Computed values

SrCaAg$_{6}$ (Pmm2) by HSE06 hybrid DFT -> calculated band gap E$_{g}$ 0.00 eV
TaNbO5 (P2/m), neutral Ta-on-Nb antisite, 28-atom cell by GGA-PBEsol (remark: doubtful: the cell isn't fully relaxed) -> calculated maximum bandgap in the neighbourhood of the Fermi energy 2.054 eV, calculated highest occupied to lowest unoccupied eigenvalue gap 2.054 eV
LaYMg$_{4}$Cd$_{2}$ (P4/mmm) by GAM -> cell volume per atom 25.0 Å³ per atom
cadmium telluride, niobium substituting for cadmium, 25% Nb doping by r2SCAN meta-GGA -> total magnetic moment per cell 2.969 μ_B, largest single-site spin moment (m$_{max}$) 2.000 μ_B
Hf$_{2}$ZrNb$_{2}$S$_{10}$ (P3m1), vanadium substituting for niobium (site 1 of 2), 1 of 6 replaced by r²SCAN+D3(BJ) -> DOS within ~0.4 eV of E$_{F}$ 0.228 states/eV per atom, spin polarization P close to the Fermi level 7.93 %, total magnetic moment per cell 1.131 μ_B, largest single-site spin moment (m$_{max}$) 2.030 μ_B
RuNi$_{3}$Pt$_{2}$ (Amm2) by GGA-PBEsol -> formation energy 0.04 eV atom⁻¹
ditantalum silicide (I4/mcm), lutetium substituting for tantalum, 1 of 16 replaced by GGA-PBEsol -> substitutional energy 0.51 eV
Ti$_{5}$ZnSb$_{2}$(101) (I4/mcm), t$_{film}$ = 9.2 Å by HSE06 hybrid DFT -> calculated band gap E$_{g}$ 0.00 eV
LaFe$_{5}$Al$_{7}$ (C2), zinc substituting for aluminum (next to 7 Al, 6 Fe and 1 La), 1 of 14 replaced by HSE06 hybrid DFT -> DOS within ~0.4 eV of E$_{F}$ 0.285 states/eV per atom, spin polarization P close to the Fermi level -20.30 %, total magnetic moment per cell 24.77 μ_B, largest single-site spin moment (m$_{max}$) 2.950 μ_B
Ga$_{4}$AlP$_{5}$ (R3m) by PET-OMat-S (machine-learned potential) (remark: without LO-TO splitting) -> highest optical phonon frequency at Γ 442 1/cm
HfTi2CrC4 (C2/m), (010) surface, 6.1 Å film by r2SCAN meta-GGA -> DOS within ~0.2 eV of E$_{F}$ 0.323 states/eV per atom, spin polarization P close to the Fermi level -2.43 %, largest single-site spin moment (m$_{max}$) 1.780 μ_B
Sr$_{2}$WAgO$_{6}$ (C2/m), calcium substituting for strontium, 1 of 6 replaced by r2SCAN meta-GGA -> DOS within ~0.4 eV of E$_{F}$ 0.223 states/eV per atom
IrSF, Pb substituting for Ir in a sheet, 1 in 12 by r2SCAN meta-GGA (remark: doubtful) -> workfunction 5.47 eV
Hf$_{3}$PdCoCuAl$_{3}$ (P$\bar{6}$) by r2SCAN meta-GGA -> calculated band gap E$_{g}$ 0.00 eV
Zr3CoNi2Al3, (10-10) film, about 12 Å thick (on the ordered crystal's own axes) by GGA-PBEsol -> DOS within ~0.2 eV of E$_{F}$ 0.822 states/eV per atom
LaNiSb(11$\bar{2}$0) (P6$_{3}$/mmc), t$_{film}$ = 6.5 Å by GGA-PBEsol -> specific surface energy 1.28 J/m2